First-principles data

1. silicon in No. 227, Si-site Mn impurity at the Frank partial bounding an extrinsic stacking fault, Burgers vector 1/3⟨111⟩, line along ⟨110⟩, fault plane (111), core structure: 5/7 ring, with every atom fourfold, one defect per 15.4 Å of line: r2SCAN nearest-neighbor distance of Mn at the dislocation core, charge state 0 2.44 Å, Löwdin Q(Mn), core site, charge state 0 0.96 e, m_Hirshfeld(Mn) at the dislocation core, q = 0 4.08 Bohr magnetons, distance from the dislocation core center to the most stable site, q = 0 1.9 Å, excess Voronoi volume of its most stable site in the clean dislocation core, for charge state 0 5.0 %
2. indium phosphide in No. 216, In-site Mn in the core of the 90° In-core Shockley partial, Burgers vector 1/6⟨112⟩, line along ⟨110⟩, glide plane (111), core structure: glide set, with the double-period reconstruction, one defect per 16.7 Å of line: r2SCAN nearest-neighbor distance of Mn at the dislocation core, charge state +1 2.38 Å, Löwdin Q(Mn), core site, charge state +1 1.08 e, m_Hirshfeld(Mn) at the dislocation core, q = +1 4.45 Bohr magnetons, distance from the dislocation core center to the most stable site, q = +1 3.9 Å, excess Voronoi volume of its most stable site in the clean dislocation core, for charge state +1 7.6 %